Computed values

According to optB88-vdW//rev-vdW-DF2, the reaction TaH(NH3)Cp2* → TaHCp2* + NH3* on N-terminated ε-TaN(10-11) (remark: the same calculation in rev-vdW-DF2 missed its lab check; an adsorbate's ring lies on the surface, and has nearly left its metal; the barrier may be far too high, as the path may not begin at the reactant's lowest pose) has an activation barrier relative to the adsorbed reactant of 0.65 eV.
According to rev-vdW-DF2, the reaction Al(C2H5)* → Al* + C2H5* on Al/Cu-terminated θ-CuAl2(101) (remark: this method missed its lab check) has an activation barrier relative to the adsorbed reactant of 0.75 eV.
According to rev-vdW-DF2, the dissociation of adsorbed CH$_{2}$C(O)CHC(CH$_{2}$)O into adsorbed CH$_{2}$C(O)CHC(CH)O and H on Ir(100) (remark: this method missed its lab check) has an activation barrier relative to the adsorbed reactant of 0.61 eV.
According to optB88-vdW//rev-vdW-DF2, the reaction Hf(N(CH3)2)(NH2)(Cp)* → Hf(NH2)(Cp)* + N(CH3)2* on Hf/N-terminated HfN(100) (remark: the same calculation in rev-vdW-DF2 missed its lab check) has an activation barrier relative to the adsorbed reactant of 1.07 eV.
At the r²SCAN+rVV10//rev-vdW-DF2 level, the reaction AlH3(N(CH3)3)* → AlH2(N(CH3)3)* + H* on Al/Ni-terminated NiAl(110) precovered with 1.2 iPr-dad per nm² (1.64 nm² cell, iPr-dad: 1,4-diisopropyl-1,4-diazabutadiene) (remark: the same calculation in rev-vdW-DF2 missed its lab check on clean surfaces' barriers) shows an activation barrier relative to the adsorbed reactant of 0.06 eV and an energy of the activated complex relative to the reactant in the gas phase of -2.19 eV.
According to optB88-vdW//rev-vdW-DF2, the reaction MoF3* → MoF2* + F* on Si-terminated hexagonal MoSi2(10-11) (remark: the same calculation in rev-vdW-DF2 missed its lab check; the surface itself rearranges; a bond is so stretched that an adsorbate may be little more than its pieces; the saddle has no imaginary mode on a rigid slab; the path may not begin at the reactant's pose) has an activation barrier relative to the adsorbed reactant of 0.24 eV.
According to rev-vdW-DF2, the reaction Al(N(CH3)2)3Br* → Al(N(CH3)2)3* + Br* on Al-terminated D023-ZrAl3(110) (remark: this method missed its lab check) has an activation barrier relative to the adsorbed reactant of 0.64 eV.
At the rev-vdW-DF2 level, the reaction Al(CH3CH(CH2)CH3)2(Me-amd)* → Al(CH3CH(CH2)CH3)2* + Me-amd* on Al-terminated Ni2Al3(10-11) (Me-amd: N,N'-dimethylacetamidinate) (remark: this method missed its lab check) shows an activation barrier relative to the adsorbed reactant of 0.36 eV and an energy of the activated complex relative to the reactant in the gas phase of -2.00 eV.